Computed values

According to HISS, a K2PdS2(1 0 0) slab (Pbam, orthorhombic) (d_slab = 6.8 Å) has an IP of 3.67 eV.